Simulation summary

formula; space group; case; method; remark; result
cubic gallium arsenide; -; point defect Fe(i), charge +1, spin 3/2, about C3v symmetry, nucleus: Ga with 4 As at 2.45 to 2.47 Å, 4.74 Å from the atom with the most spin, mean of 3 alike; HSE06; -; "net spin on the atom (in its Voronoi cell) 0.004 electrons; net s spin on the atom (in its PAW sphere) 0.001 electrons; net p spin on the atom (in its PAW sphere) 0.002 electrons"
hafnium oxide (HfO2); Pca21; Sc(Hf)–Mg(Hf) complex, charge 0, spin 1/2, about C1 symmetry, nucleus: Hf with 7 O at 2.05 to 2.21 Å, 2.16 Å from the atom with the most spin; DD-PBE0 on HSE06 geometries; "a lower, rearranged state exists; the electron may be partly the host's own"; net spin on the atom (in its Voronoi cell) -0.015 electrons
HZO (HfZrO4); Pc; F(O)–Al(Hf) complex, polar orthorhombic phase, Hf and Zr in alternate (001) planes, charge -1, spin 1/2, on the O site with 2 Hf and 1 Zr at a mean 2.11 Å, about C1 symmetry, nucleus: Zr with 6 O at 2.05 to 2.25 Å and 1 F at 2.56 Å, with the most spin; r²SCAN on HSE06 geometries; -; net spin on the atom (in its Voronoi cell) 0.442 electrons
Si2N2O; Cmc21; Cr on Si's site, charge 0, spin 1, about C1 symmetry, nucleus: Si with 1 O at 1.62 Å and 3 N at 1.72 Å, 3.06 Å from the atom with the most spin; DD-PBE0 on HSE06 geometries; -; net spin on the atom (in its Voronoi cell) 0.007 electrons
zinc-blende GaP; F-43m; Te on P's site next to a vacancy of Ga, charge -1, spin 1/2, about Cs symmetry, nucleus: Ga with 4 P at 2.35 to 2.38 Å, 2.35 Å from the atom with the most spin; r²SCAN on HSE06 geometries; -; net spin on the atom (in its Voronoi cell) 0.003 electrons
zinc-blende SiGe; -; point defect W(Si), an ordered alloy, charge 0, spin 1, about Td symmetry, nucleus: W with 4 Ge at 2.48 to 2.49 Å, part of the defect and with the most spin; PBEsol on HSE06 geometries; -; net spin on the atom (in its Voronoi cell) 1.520 electrons
monoclinic zirconia; -; V(O)–Nb(Zr) complex, charge 0, spin 1/2, on the O site with 4 Zr at a mean 2.21 Å, about C1 symmetry, nucleus: Zr with 7 O at 2.05 to 2.28 Å, 3.41 Å from the atom with the most spin; DD-PBE0 on HSE06 geometries; -; net spin on the atom (in its Voronoi cell) 0.008 electrons
diamond-cubic germanium; Fd-3m; V(Ge)–P(Ge) complex, at the measured lattice, charge 0, spin 1/2, about Cs symmetry, nucleus: P with 3 Ge at 2.38 Å, part of the defect, 3.75 Å from the atom with the most spin; DD-PBE0 on HSE06 geometries; "probably depends on the cell's size; sensitive to the k-mesh"; net spin on the atom (in its Voronoi cell) 0.006 electrons
tetragonal rutile tin dioxide; -; point defect Ir(Sn), charge +1, spin 1, about D2h symmetry, nucleus: Sn with 6 O at 2.06 to 2.07 Å, 4.77 Å from the atom with the most spin, mean of 4 alike; DD-PBE0 on HSE06 geometries; -; net spin on the atom (in its Voronoi cell) 0.000 electrons
4H-silicon carbide; P63mc; F(i)–Mg(Si) complex, 4H polytype, charge 0, spin 1/2, on the quasi-cubic site of Si, about Cs symmetry, nucleus: C with 4 Si at 1.87 to 1.90 Å, 2.8 Å from the atom with the most spin, mean of 2 alike; r²SCAN on HSE06 geometries; -; net spin on the atom (in its Voronoi cell) 0.049 electrons
hexagonal gallium nitride; -; point defect Pd(Ga), charge 0, spin 3/2, about C3v symmetry, nucleus: Ga with 4 N at 1.93 to 1.95 Å, 3.2 Å from the atom with the most spin, mean of 3 alike; HSE06; -; "net spin on the atom (in its Voronoi cell) 0.004 electrons; net s spin on the atom (in its PAW sphere) -0.001 electrons; net d spin on the atom (in its PAW sphere) 0.005 electrons"
diamond cubic silicon; Fd-3m; Sn(Si)–Se(Si) complex, charge +1, spin 1/2, about C3v symmetry, nucleus: Si with 4 Si at 2.35 to 2.36 Å, 3.87 Å from the atom with the most spin, mean of 3 alike; r²SCAN on HSE06 geometries; probably depends on the cell's size; net spin on the atom (in its Voronoi cell) 0.008 electrons